Crystal	System	Functional	Remark	Result
gaseous CoCl(CO)3	name: tricarbonylchlorocobalt	CCSD(T)//ωB97X-D3(BJ)	not checked against measurements; a ground state's spin is unsure	IP_vert 8.94 eV; vertical electron affinity 1.31 eV
gaseous GaCp3	name: tris(cyclopentadienyl)gallium	r²SCAN-D4//ωB97X-D3(BJ)	not checked against measurements	IP_vert 7.51 eV; ionization energy (adiabatic, cation rearranged) 7.35 eV; AEA 0.96 eV; VDE (anion) 1.84 eV
gaseous Si(OH)2(OEt)2	name: diethoxydihydroxysilane	CCSD(T)//ωB97X-D3(BJ)	not checked against measurements	IP_vert 10.61 eV; IE_ad 9.72 eV
gaseous HfF4(CO)	name: carbonyltetrafluorohafnium	CCSD(T)//ωB97X-D3(BJ)	not checked against measurements	IP_vert 14.49 eV; AEA 1.05 eV; VDE (anion) 2.33 eV
gaseous Mo(CO)4(py)	name: tetracarbonyl(pyridine)molybdenum	B2GP-PLYP-D3(BJ)//ωB97X-D3(BJ)	not checked against measurements	IP_vert 7.49 eV; IE_ad 7.28 eV; vertical electron affinity 1.00 eV; AEA 1.16 eV; VDE (anion) 1.31 eV
gaseous BPhCl2	name: dichloro(phenyl)borane	r²SCAN-D4//ωB97X-D3(BJ)	not checked against measurements	IP_vert 9.41 eV; IE_ad 9.17 eV; vertical electron affinity 0.70 eV; AEA 0.93 eV; VDE (anion) 1.02 eV
gaseous V(tBu)Cl3	name: (tert-butyl)trichlorovanadium	r²SCAN-D4//ωB97X-D3(BJ)	not checked against measurements; this method's vertical and adiabatic electronic energies are in an impossible order, so at least one is poor	IP_vert 8.01 eV; ionization energy (adiabatic, cation rearranged) 8.32 eV
gaseous Ti(OtBu)4	name: tetrakis(tert-butoxo)titanium	PBE0-D3(BJ)//ωB97X-D3(BJ)	not checked against measurements	IP_vert 8.57 eV; IE_ad 8.15 eV; AEA 0.42 eV; VDE (anion) 1.17 eV
gaseous Sn(MeCp)2	name: bis(methylcyclopentadienyl)tin	PBE0-D3(BJ)//ωB97X-D3(BJ)	not checked against measurements	IP_vert 7.39 eV; ionization energy (adiabatic, cation rearranged) 6.89 eV; adiabatic electron affinity (rearranged anion) 0.36 eV; vertical detachment energy of the rearranged anion 1.40 eV
gaseous BMe3(NHMe2)	name: (dimethylamine)trimethylboron	B2GP-PLYP-D3(BJ)//ωB97X-D3(BJ)	not checked against measurements	IP_vert 9.37 eV; IE_ad 8.12 eV
gaseous CoCp(CO)(CNMe)	name: carbonyl(cyclopentadienyl)(methyl isocyanide)cobalt	PBE0-D3(BJ)//ωB97X-D3(BJ)	the double hybrid and the other functionals disagree	IP_vert 6.32 eV
gaseous Cu(thd)2	name: bis(2,2,6,6-tetramethyl-3,5-heptanedionato)copper	ωB97M-V//ωB97X-D3(BJ)	not checked against measurements	IP_vert 8.05 eV; vertical electron affinity 0.41 eV; AEA 1.36 eV; VDE (anion) 2.53 eV